DFT results

CaY<sub>2</sub>Sb<sub>2</sub> (space group P4/mbm) was studied in r²SCAN+rVV10, where its atomic volume equals 29 A^3/atom. Y5Ru4Rh (space group P4/mmm) was studied in DFT-r2SCAN, where its atomic volume equals 20 A^3/atom. Within r²SCAN+rVV10, TlReCl<sub>4</sub> (space group P-1) is found to have an atomic volume of 27 A^3/atom. Cs<sub>3</sub>ScO<sub>3</sub> (space group P2<sub>1</sub>/c) was studied in r²SCAN+rVV10, where its atomic volume equals 24 A^3/atom.